DFT results

crystal; space group; method; result
TiSnHfN3; I4mm; r²SCAN+SOC; density of states N(E) averaged over approximately E_F ± 0.2 eV 0.344 states/eV per atom
MoAg; Cmme; revPBE; "density of states N(E) averaged over approximately E_F ± 0.2 eV 0.608 states/eV per atom; average band velocity magnitude at E_F 5.564 10⁵ m/s"
NiIr; P-3m1; DFT (r2SCAN); "density of states N(E) averaged over approximately E_F ± 0.2 eV 1.076 states/eV per atom; average band velocity magnitude at E_F 3.281 10⁵ m/s; degree of spin polarisation around E_F -15.97 %; largest single-site spin moment (m_max) 0.762 μB"
nickeline (nickel arsenide); -; DFT (PBEsol); "density of states N(E) averaged over approximately E_F ± 0.2 eV 0.555 states/eV per atom; average band velocity magnitude at E_F 5.843 10⁵ m/s; G_Hill 53.54 GPa; VRH Young's modulus 144.0 GPa; elastic stiffness coefficient c11 214.6 GPa; elastic stiffness coefficient c12 133.5 GPa"